Sb_4 adsorbed on the (2×2) O(hcp)/Ru(0001) surface at 0.25 ML O coverage, unreacted adsorbed state / r²SCAN+rVV10 (remark: this method missed its lab check; the slab's magnetism may be an artefact) / E_upright/heaped − E_flat: 1.85 eV
Sb_5 on bare Si(100)-p(2×2) featuring buckled surface dimers, no passivation, unreacted adsorbed state / GGA-PBEsol (remark: the same calculation in r2SCAN+rVV10 missed its lab check) / E_upright/heaped − E_flat: 0.31 eV
4-atom Sb cluster on hydroxylated monoclinic HfO₂(-111), with 2.3 terminal OH and 2.3 bridging OH per nm², unreacted adsorbed state / r²SCAN+rVV10 (remark: this method missed its lab check; the flat form isn't level) / E_upright/heaped − E_flat: -0.93 eV
a 4-atom Bi cluster on bare TaC(100), unreacted with the surface / RPBE (remark: the same calculation in r2SCAN+rVV10 missed its lab check) / E_upright/heaped − E_flat: 0.51 eV
Mn_6 cluster on a 1T-PtSe₂ monolayer, unreacted adsorbed state / HSE06+D3(BJ)//r²SCAN+rVV10 (remark: the same calculation in r2SCAN+rVV10 missed its lab check; rests on an intact structure that is metastable against reacting with the surface; the program warned about an electronic state; its magnetic state differs between methods; the flat form isn't level) / E_upright/heaped − E_flat: -0.34 eV